DFT results

Q: What does r2SCAN+rVV10 give for Sr2Au3Ga8 [I4/mmm]?
A: The signed spin polarisation of the current (majority +, minority −) is 0.0 %, the rms group velocity of electrons at the Fermi energy is 8.87 10⁵ m/s, the min. plasma freq. over all directions is 3.32 eV, the ρλ product is 15.6 10⁻¹⁶ Ω m², the (ρλ)_min (best transport axis) is 12.0 10⁻¹⁶ Ω m² and the resistivity × electron MFP, worst axis is 38.5 10⁻¹⁶ Ω m².

Task: estimate the DFT-r2SCAN result for Er2AlGe2 [P4/mbm].
Answer: enthalpy of formation -0.79 eV/atom

Q: What does DFT-r2SCAN give for BaSrO2 [#59]?
A: The density ρ is 5.55 g/cc, the formation energy with respect to competing phases is 22 meV per atom and the cohesive energy per atom is 5.22 eV/atom.

Task: estimate the a learned potential, quasi-harmonic to first order, on a structure that the potential relaxed and DFT didn't result for MgNb2CN2 [#164].
Answer: coefficient of linear thermal expansion parallel to c at 300 K (machine learning force field) 8.7 ppm/°C

Q: What does DFT-PBEsol give for ThRhAu [P4/nmm]?
A: The 300 K nanowire resistivity for a square cross section 8 nm on a side is 34.0 μΩ·cm.

Q: What does DFT-r2SCAN give for Na5NTe [#123]?
A: The magnetic moment per atom is 0.00 Bohr magnetons per atom.

Task: estimate the DFT-r2SCAN result for KBaBi [Pnma].
Answer: electron band mass 0.34 m₀

Task: estimate the DFT-r2SCAN result for Ca2Au3 [#139].
Answer: enthalpy of formation -0.76 eV/atom

Task: estimate the DFT-r2SCAN result for CaPt3Si2 [#191].
Answer: min. optical phonon freq. -54 cm^-1 and maximum zone-center phonon frequency without the nonanalytic correction 395 cm^-1

Task: estimate the r2SCAN+rVV10 result for HfZn3 [#221].
Answer: cell volume per atom 15.8 Å³/atom

Q: What does derived from harmonic phonons (r2SCAN, with PBEsol's Born charges) give for hexagonal Gd(OH)3?
A: The r2SCAN harmonic volumetric specific heat at 298 K is 2.94 MJ/(m³·K).

Q: What does DFT-r2SCAN give for Ca2PtTe2Cl4 [#164]?
A: The electron density-of-states effective mass is 4.67 m₀, the electron effective mass in the lightest direction is 0.38 m₀, the energy separation to the next conduction band at the CBM is 1.11 eV, the r²SCAN hole DOS mass m_dh is 3.60 m₀, the m_h* along the lightest direction is 0.81 m₀ and the splitting between the top two valence bands at the VBM is 0.00 eV.

Q: What does DFT-r2SCAN give for Tl3PO4 [#173]?
A: The enthalpy of formation is -1.68 eV/atom.

Q: What does a learned potential, which relaxed it where DFT didn't give for Li4Y3Pd4Sb4 [P-43m]?
A: The volume V from ML-potential-only geometry optimization is 19.00 Å³/atom, the formation energy (MLIP relaxation, no DFT) is -0.973 eV/atom and the energy above the hull after geometry optimization with a machine-learning force field alone is 54 meV per atom.

Task: estimate the a calculation of effective masses (r2SCAN on HSE06's structure, without spin-orbit coupling) result for Mg2H2Te [#164].
Answer: averaged hole mass from the r2SCAN meta-GGA 0.60 m₀, electron density-of-states effective mass 0.87 m₀, electron effective mass in the lightest direction 0.28 m₀, electron effective mass in the heaviest direction 0.40 m₀, energy separation to the next conduction band at the CBM 1.60 eV and m*_DOS,h 0.61 m₀

Task: estimate the DFT-PBEsol result for Th3IrPt2Al3 [#189].
Answer: density ρ 12.17 g/cc and N(E_F) 0.70 per eV per atom